BaMnN$_{3}$ (#63), (100) facet, 6.2 Å thick film
functional: PBEsol
remark: doubtful: the cells may differ in a second way, such as a distortion that only some of them made, so their differences needn't come from the stated change
distance between the film's outermost nuclei: 5.447 Å

HKNaP (#156), (11-20) facet, 14.9 Å thick film
functional: HSE06
distance between the film's outermost nuclei: 13.45 Å
shortest distance between two atoms: 1.434 Å

HRbS (#63), (100) facet, 12.2 Å thick film
functional: HSE06
distance between the film's outermost nuclei: 11.68 Å
shortest distance between two atoms: 1.336 Å

BaBiHMg (#156), (11-20) facet, 4.8 Å thick film
functional: HSE06
distance between the film's outermost nuclei: 3.232 Å
shortest distance between two atoms: 1.866 Å